Formula & Case & Functional & Remark & (0/-) charge transition level below the CBM [eV] & (-/2-) charge transition level below the CBM [eV] & (0/-) charge transition level above the VBM [eV] & (-/2-) charge transition level above the VBM [eV] \\
\hline
interstitial O in amorphous In-Ga-Zn oxide (In:Ga:Zn = 2:1:1) & at a site where it rests at charge 0 as a peroxide ion, with O bonded to Ga at 2.09 Å, In at 2.29 Å, and O bonded to In at 2.18 Å, In at 2.19 Å & r²SCAN & a learned potential made the glass; not checked against measurements, and a related check on crystals missed; a single hole may be bound too weakly; one site in one model & 0.55 & 0.64 & 0.71 & 0.62 \\